Computed values

| crystal | symmetry | case | theory | remark | result |
|---|---|---|---|---|---|
| HfSnGeSi$_3$N$_8$ | Pm, #6 | - | DFT (PBEsol) | doubtful | direction-averaged hole mass m$_h$ (harmonic mean) 1.353 m_0 |
| Na$_3$LiC$_2$O$_6$ | Cm, #8 | - | r2SCAN meta-GGA | doubtful: the cell isn't fully relaxed | direction-averaged hole mass m$_h$ (harmonic mean) 2.976 m_0; E$_{mix}$ (ref. Na$_2$CO$_3$ and Li$_2$CO$_3$, both C2/m) 26.09 meV atom⁻¹ |
| Al$_2$TaNbO$_8$ | Cm, #8 | - | r2SCAN meta-GGA | doubtful | direction-averaged hole mass m$_h$ (harmonic mean) 1.323 m_0 |
| ZrAsBr | P3m1, #156 | sheet, 3L | r2SCAN meta-GGA | doubtful | direction-averaged hole mass m$_h$ (harmonic mean) 1.047 m_0 |